{"compound": "GaAs (gallium(III) arsenide)", "space_group": "F-43m", "system": "ordered substitutional alloy with Bi occupying 1/8 of the As sites, Ga8As7Bi (F-43m), uncharged cell, stretched in the [111] direction with all other strains free to relax", "method": "r²SCAN", "length of the most stretched Ga–As bond at 12.5% tensile strain [Å]": 2.825, "length of the most stretched Ga–As bond at 15% tensile strain [Å]": 2.966, "length of the most stretched Ga–As bond at 16.2% tensile strain [Å]": 3.033, "length of the most stretched Ga–As bond at 17.5% tensile strain [Å]": 3.228}